Formula & Symmetry & Case & lab value & Functional & Remark & Theoretical E$_g$ [eV] \\
\hline
B20 NiSi & P213 & -3% biaxial strain in the (001) plane & unstrained NiSi (Pnma): band gap 0 eV (metallic, no gap) & SCAN+rVV10 & - & 0.00 \\
GeSi$_5$Sn$_2$ & P3m1, #156 & - & - & HISS+SOC & doubtful & 0.43 \\
BaMg$_2$Pb$_3$S$_6$ (barium magnesium lead sulfide) & C2/m, #12 & - & - & RS-DDH & - & 1.84 \\
stannite CdCu$_2$SnTe$_4$ & - & +1.6% uniaxial strain along [001], other dimensions held & - & HSE06 & - & 0.69 \\
TaAu intermetallic & P4/mmm, #123 & - & - & HSE06 & - & 0.00 \\
BiBr$_3$Cl$_3$Li$_2$Rb & P1, #1 & +0.5% biaxial strain in the (100) plane & - & HISS & - & 4.81 \\
RbLiI$_2$ (rubidium lithium iodide) & Cmcm, #63 & - & - & WC & - & 3.72 \\
ordered YOI$_{0.5}$Br$_{0.5}$ & C2/m & - & - & M08-SO & - & 5.05 \\
wurtzite-kesterite copper zinc silicon sulfide & - & - & Cu2ZnSiS4 (wurtz-stannite, Pmn21): band gap 2.97 eV (300 K, indirect) & DD-RSH-CAM & - & 3.69 \\
CdHfN$_2$ (cadmium hafnium nitride) & R$\bar{3}$m, #166 & on the lattice of ZnHfN2 & - & HSE06 & - & 1.67 \\
Ti2TaNbCu8 & No. 12 & biaxial ε∥ = +2%, (010) plane & - & PBEsol & - & 0.00 \\
Ti$_2$ZrVGe$_2$ (titanium zirconium vanadium germanide) & P$\bar{4}$m2, #115 & -0.5% biaxial strain in the (001) plane & - & PBEsol & - & 0.00 \\
TiCrSe2 & P-31m & - & - & HSE06 & doubtful & 0.00 \\
BaZnCuSi (barium zinc copper silicide) & R3m, #160 & - & - & HISS+SOC & - & 0.00 \\
Co$_2$AlGe$_2$ (cobalt aluminum germanide) & P$\bar{3}$m1, #164 & -2% biaxial strain in the (0001) plane & - & HSEsol+SOC & - & 0.00 \\
Ni$_2$Ag$_3$ intermetallic & R$\bar{3}$m, #166 & on the lattice of Pt2Ag3 & - & HISS & - & 0.00 \\
Al5Ge & Cmmm & - & - & HSE06 & - & 0.00 \\
Ni5Sb & Cmmm & - & - & r2SCAN & - & 0.00 \\
PbZn4SeTe4 & I4/mmm & - & - & HSE06 & - & 0.00 \\
BaSr$_2$Sb$_2$ (barium strontium antimonide) & P$\bar{3}$m1, #164 & - & - & B1WC & - & 1.00 \\
A15 Cr$_3$Ge & - & -1.5% biaxial strain in the (111) plane & unstrained Cr3Ge (A15, Pm-3n): band gap 0 eV (a metal, no gap) & LDA & - & 0.00 \\
CaHgSe$_2$ (calcium mercury selenide) & R$\bar{3}$m, #166 & - & - & PBEsol & - & 0.51 \\
Ca$_3$SSe$_2$ & Immm, #71 & - & - & GW (G0W0 from r2SCAN) & - & 3.91 \\
Mg$_2$HgZn$_3$Te$_6$ (magnesium mercury zinc telluride) & P3m1, #156 & on the lattice of Cd2HgZn3Te6 & - & PBEsol0 & - & 1.93 \\
Cs$_5$AgCl$_4$ (cesium silver chloride) & I4/mmm, #139 & on the lattice of Cs5AgBr4 & - & PBEsol+D3(BJ) & - & 1.44 \\
GeO$_7$Sc$_2$Si & Cm, #8 & - & - & PBEsol & - & 4.51 \\
Ba4Ge2SeS7 & P1 & on the lattice of Ba4Si2SeS7 & - & RS-DDH & - & 3.64 \\
Hg$_2$Mg$_2$S$_3$Se & Pm, #6 & - & - & MN15-L & - & 1.50 \\
ScZrAu$_6$ intermetallic & P4/mmm, #123 & on the lattice of ScZrRh6 & - & r2SCAN & - & 0.00 \\
Y$_2$Zn$_6$In intermetallic & P$\bar{3}$m1, #164 & - & - & r2SCAN+SOC & - & 0.00 \\
MoS$_5$Se$_3$V$_3$ & P3m1, #156 & on the lattice of W3MoS5Se3 & - & r2SCAN+D3(BJ) & - & 0.00 \\
Cl$_6$GeK$_2$Zn & R3, #146 & +1.5% biaxial strain in the (10-10) plane & - & B3LYP & - & 5.20 \\